Computed values

[collision-limit rate theory on PBE0-D3(BJ)//ωB97X-D3(BJ)] gas-phase ligand-exchange reaction TaH3Br2 + BH3 → TaH4Br + BH2Br (remark: not checked against measurements; no saddle was found, and the real rate may be far lower; the pair may be trapped as a complex): log10 rate constant (upper bound, cm3 molecule-1 s-1, 100 °C, high-P limit) = -24.7, log10 rate constant (upper bound, cm3 molecule-1 s-1, 200 °C, high-P limit) = -21.2, log10 rate constant (upper bound, cm3 molecule-1 s-1, 300 °C, high-P limit) = -18.9, log10 rate constant (upper bound, cm3 molecule-1 s-1, 400 °C, high-P limit) = -17.3